Task: estimate the DFT-HSE06 result for vacant O site near the boundary between non-crystalline HfO2 and non-crystalline InGa3Zn2O8 (0.7 Å into the amorphous InGa3Zn2O8 from interface 2, at a site bonded to 1 Ga + 1 Hf + 1 Zn) (remark: one site in one model; a metastable level; the glass itself may hold the carrier; this method missed its lab check; includes rebonding).
Answer: energy of the vertical 0 → +1 charge transition level measured from the valence band edge of amorphous InGa3Zn2O8 1.18 eV, relaxation energy after the vertical transition from charge 0 to +1 1.43 eV and mass-weighted distortion ΔQ (+1/0) 6.8 amu^½ Å

Task: estimate the DFT-HSE06 result for vacant O site near the boundary between non-crystalline Al2O3 and non-crystalline InGa3Zn2O8 (3.9 Å into the amorphous InGa3Zn2O8 from interface 2, at a site bonded to 2 Ga + 1 Zn) (remark: one site in one model; a metastable level; the glass itself may hold the carrier; this method missed its lab check; includes rebonding).
Answer: energy of the vertical +1 → 0 charge transition level measured from the valence band edge of amorphous InGa3Zn2O8 3.25 eV, relaxation energy after the vertical transition from charge +1 to 0 1.29 eV, energy of the vertical 0 → +1 charge transition level measured from the valence band edge of amorphous InGa3Zn2O8 0.66 eV, relaxation energy after the vertical transition from charge 0 to +1 1.30 eV and mass-weighted distortion ΔQ (+1/0) 5.6 amu^½ Å